## palladium bromide in P4_2/mnm, Se on the Br site (Se(Br)), with 12.5% selenium
PBEsol+DMFT results
largest long-lived d-shell local moment in the paramagnetic state: 0.190 Bohr magnetons
maximum instantaneous local moment of a d shell: 0.984 Bohr magnetons

## Hf2V2C3N in Pmmm, neutral vanadium-site vacancy (v(V)) (next to 4 C and 2 N), 32-atom host supercell
PBEsol+DMFT results
largest long-lived d-shell local moment in the paramagnetic state: 0.525 Bohr magnetons
maximum instantaneous local moment of a d shell: 1.790 Bohr magnetons

## BaLaPd2P2 in P-3m1
GGA-PBEsol results
bulk modulus K: 91 GPa

## titanium diselenide in P-3c1
HSE06+D3(BJ) results
remark: doubtful: the result may owe much to the strain of another method's geometry
electronic density of states near the Fermi level (within about 0.4 eV): 0.139 states/eV per atom

## D019 Fe3Sn, Mg on the Fe site (Mg(Fe)), 1 out of 18
r2SCAN meta-GGA results
unit-cell edge length a: 5.532 Å
unit-cell parameter c: 4.363 Å
average nearest-neighbor distance at the 12-coordinate dopant site: 2.766 Å
atomic volume change ΔΩ/Ω_0: 2.192 %

## dicalcium manganate in Pbam
GGA-PBEsol results
bulk modulus K: 134 GPa

## Hg3STe2 in I-4m2, (100) surface, slab thickness = 6.7 Å
N12-SX results
E_vac − E_VBM: 5.18 eV

## ZrS in P4/nmm, (100) surface, 12.5 Å film
MS1 results
remark: doubtful: it includes the strain energy of another functional's geometry
surface energy σ: 1.13 J m⁻²

## Ni7Sn8 in P2/m, neutral Sn self-interstitial (Sn(i)), in the nickel-rich limit, using a cell of 30 atoms
r²SCAN+rVV10 results
defect formation enthalpy ΔH_f: 2.73 eV

## RbMgH2F in P4/mmm, Sr substituting for Rb, 1 in 8
GGA-PBEsol results
calculated largest energy gap near the Fermi level: 2.470 eV
calculated ε(lowest unoccupied) − ε(highest occupied): 0.000 eV

## CaAu2Al in R-3m, (11-20) surface, 8.9 Å film
r²SCAN+D3(BJ)-ATM results
surface energy σ: 1.18 J m⁻²

## Ca2PdZn4Si3 in P-4m2, Ag on the Zn site (Ag(Zn)) (site 1 of 3), 1 out of 12
HSE06 hybrid DFT results
electronic density of states near the Fermi level (within about 0.4 eV): 0.270 states/eV per atom

## LaNiRuGe2 in I-4m2, (100) surface, slab thickness = 6.1 Å
optB88-vdW results
calculated E_gap: 0.00 eV

## InClBr2 in P1
HSE06+D3 results
cell volume per atom: 31.2 Å3/atom

## ScHfAu4, slab cut parallel to the (010) plane, ~9 Å thick ({100} of the parent tetragonal lattice), outermost Au replaced by Hg
GGA-PBEsol results
mean distance to the closest neighbouring atom: 2.806 Å
height difference Δz between the highest and lowest atoms: 7.728 Å
distance from a substituent to the closest unsubstituted atom of the slab: 2.901 Å

## ScNi6P4 in P-6m2, neutral Sc-on-Ni antisite (Sc(Ni)) (4-fold site), 33-atom cell, chemical potentials of the pure elements
GGA-PBEsol results
defect formation enthalpy ΔH_f: 1.04 eV

## TiSnSe2Te2 in P2/m, neutral Sn self-interstitial (Sn(i)), 24-atom cell, chemical potentials of the pure elements
DFT-LDA results
remark: doubtful: it includes the strain energy of another functional's geometry
defect formation enthalpy ΔH_f: -0.17 eV

## LaZnSi in P6_3/mmc, neutral La-site vacancy (V(La)), 24-atom host supercell
DFT-LDA results
electronic density of states near the Fermi level (within about 0.4 eV): 0.538 states/eV per atom

## AuBiO2 in C2/m, neutral Bi-site vacancy (V(Bi)), 32-atom host supercell
GGA-PBEsol results
calculated largest energy gap near the Fermi level: 1.028 eV
calculated ε(lowest unoccupied) − ε(highest occupied): 0.000 eV

## Co3Ni2Cu2 in R3m, Al on the Co site (Al(Co)) (next to 9 Co and 3 Ni), with 8.33% aluminum
GGA-PBEsol results
electronic density of states near the Fermi level (within about 0.4 eV): 1.039 states/eV per atom
spin polarisation of the electronic states near the Fermi level: -53.39 %
net magnetic moment of the simulation cell (spin only): 20.39 Bohr magnetons
maximum spin magnetic moment on a single atom: 1.618 Bohr magnetons

## molybdenum(VI) dichloride dioxide, N on the O site (N(O)) (site 2 of 2) in a sheet, 1 out of 8
r²SCAN+rVV10 results
E_vac − E_VBM: 8.05 eV

## NiAg2Cu5 in R3m, Li substituting for Cu (site 2 of 5), 5% Li
r²SCAN+rVV10 results
electronic density of states near the Fermi level (within about 0.4 eV): 0.414 states/eV per atom
spin polarisation of the electronic states near the Fermi level: -26.49 %
maximum spin magnetic moment on a single atom: 0.523 Bohr magnetons

## Rb2MgMnF6 in Fm-3m, neutral Mg vacancy, 40-atom cell
MS-PBEl results
net magnetic moment of the simulation cell (spin only): 18 Bohr magnetons
maximum spin magnetic moment on a single atom: 4.633 Bohr magnetons

## Fe2PdNi2 in P4/mbm, (100) surface, slab thickness = 6.7 Å
MACE-MPA-0 (machine-learned potential) results
surface energy σ: 1.96 J m⁻²

## PTO in C2/c, Ge on the Pb site (Ge(Pb)) (site 2 of 2), 1 out of 8
HSE06 hybrid DFT results
calculated largest energy gap near the Fermi level: 3.518 eV
calculated ε(lowest unoccupied) − ε(highest occupied): 3.518 eV

## Hf2Cu2Ga in P4/mbm, Sn substituting for Ga, 1 in 6
HSE06 hybrid DFT results
electronic density of states near the Fermi level (within about 0.4 eV): 0.402 states/eV per atom

## Ba2RuZnN in P4/mmm, F on the N site (F(N)), 1 out of 6
GAM results
remark: doubtful: it includes the strain energy of another functional's geometry
energy of substitution: -3.38 eV

## Si5C in P2/m, neutral Si self-interstitial (Si(i)), 24-atom host supercell
GFN1-xTB (tight binding) results
electronic density of states near the Fermi level (within about 0.4 eV): 0.132 states/eV per atom

## Mn2FeB2 in P4/mbm
GGA-PBEsol results
magnetic moment: 0.89 Bohr magnetons per atom

## SrLaAgSTe2 in Cmcm, (010) surface, slab thickness = 14.4 Å
r²SCAN+D3(BJ)-ATM results
surface energy σ: 0.67 J m⁻²

## ordered Rb0.5Li0.5Cl in Cmcm, neutral Li-site vacancy (V(Li)), 48-atom host supercell
HSE06 hybrid DFT results
calculated largest energy gap near the Fermi level: 4.710 eV
calculated ε(lowest unoccupied) − ε(highest occupied): 1.636 eV
net magnetic moment of the simulation cell (spin only): 1 Bohr magnetons
maximum spin magnetic moment on a single atom: 0.374 Bohr magnetons

## CuFe4NiO8 in C2/m, Mn on the Fe site (Mn(Fe)) (4-fold site), with 12.5% manganese
r²SCAN+rVV10 results
remark: doubtful
net magnetic moment of the simulation cell (spin only): 41 Bohr magnetons
maximum spin magnetic moment on a single atom: 4.072 Bohr magnetons